Computed values

otherwise clean AlSb(110), reaction CH3* → CH3(g) (desorption of a radical) at a surface Al atom, a neighbouring Sb bears nothing, 1.61 nm² cell by rev-vdW-DF2//r²SCAN+rVV10 (remark: not checked against measurements) → ΔE_des 1.83 eV
InAs (001) (beta2(2x4) reconstruction, otherwise clean), reaction H* → H(g) (desorption of a radical) at a surface In atom at the trench's edge, one As neighbor left uncapped, A_cell = 2.96 nm² by r²SCAN+rVV10 (remark: not checked against measurements) → ΔE_des 1.61 eV